Calculated properties

optB88-vdW//rev-vdW-DF2 run on dissociation of adsorbed CH3OH to adsorbed CH3 and OH on the Ru(0001) surface with CO preadsorbed at a coverage of 9.8 nm⁻², 1.02 nm² cell (remark: not checked against measurements) finished: ΔrE for separately adsorbed species = -0.21 eV
RPBE//r²SCAN+rVV10 run on otherwise clean GaAs(110) surface, reaction AsH2* + H* → AsH* + H2(g) (elimination from an adsorbed fragment; the group's H leaves with the other site's H, and its As atom bonds to that site) at two bonded surface atoms (Ga-AsH2 and As-H), 1.35 nm² cell (remark: not checked against measurements) finished: energy change of reaction, final state = separated products = 0.37 eV
RPBE//rev-vdW-DF2 run on CH3OH* dissociation to CH3* + OH* on Rh(111) with 1.3 acac/nm² preadsorbed, 1.57 nm² cell, acac: acetylacetonate (remark: not checked against measurements) finished: ΔrE for separately adsorbed species = 0.25 eV
r²SCAN+rVV10//rev-vdW-DF2 run on reaction Si2H6* → 2 SiH3* on Ni/Si-terminated NiSi(111) precovered with 0.6 iPr-dad per nm², 1.54 nm² cell, iPr-dad: 1,4-diisopropyl-1,4-diazabutadiene (remark: not checked against measurements; an adsorbed state may be short-lived) finished: ΔrE for separately adsorbed species = -1.52 eV
optB88-vdW//rev-vdW-DF2 run on CO2_ads → CO_ads + O_ads on aluminum-terminated NiAl(100) (remark: not checked against measurements) finished: ΔrE for separately adsorbed species = -0.88 eV
RPBE//rev-vdW-DF2 run on the reaction CHNHC* → CHNC* + H* on Co/Si-terminated CoSi2(110) (remark: not checked against measurements) finished: ΔrE for separately adsorbed species = 0.30 eV
RPBE//rev-vdW-DF2 run on reaction Zr(CH3CH(CH2)CH3)Cl3* → Zr(CH3C(CH2)CH3)Cl3* + H* on Al-terminated D023-ZrAl3(110) (remark: this method puts whole depositions too far uphill) finished: ΔrE for separately adsorbed species = 0.19 eV
rev-vdW-DF2//r²SCAN+rVV10 run on otherwise clean Ge(001)-2×1, strained by −1.5% in its plane, reaction SiH2Cl* → SiH2* + Cl* (decomposition of an adsorbed fragment; the group's Cl moves to a surface Ge atom that is three or more bonds from its site, and its Si atom bonds to a surface Ge atom that is two bonds from its site) at the two atoms of one dimer (Ge-SiH2Cl and Ge-Cl), 2.48 nm² cell (remark: not checked against measurements; the reference surface relaxed to a lower form) finished: reaction energy to the product at the most stable site found = 0.11 eV